Task: estimate the PBEsol ΔSCF on r2SCAN geometries result for Cl replacing O in cuprite Cu2O (charge +1, atom: Cu with 1 O at 1.83 Å and 1 Cl at 2.13 Å, 2.1 Å from the defect) (remark: such values missed their lab check, which had only other elements).
Answer: EB(Cu 2p) − EB(Cu 2p, perfect crystal) 1.05 eV